ZrN (Fm-3m) (pure shear stress on the (111) plane in the [-1-12] direction) was studied in r²SCAN (remark: past the first instability in r2SCAN), where its shortest Zr–N bond length at peak stress among bonds present in the unstrained crystal equals 2.23 Å and its largest separation of initially neighbouring zirconium and nitrogen atoms at the highest stress reached equals 2.55 Å.